DFT results

compound & symmetry & case & method & volume [Å³/atom] \\
\hline
WMoN2 & C2/m & +1.6% strain applied along the [010] axis & DFT (PBEsol) & 10 \\